{"formula": "NaO₂ (sodium superoxide)", "case": "(010)-oriented slab, with a thickness of about 8 Å", "xc": "optB86b-vdW", "workfunction [eV]": 4.91}